Simulation summary

Calculations on orthorhombic Ag₅Pt₂Ni (Cmmm) with LDA (remark: doubtful: it includes the strain energy of another functional's geometry) yield an energy of mixing from Pt3Ag5 and Ni3Ag5 in the Cmmm structure of -15.14 meV/atom.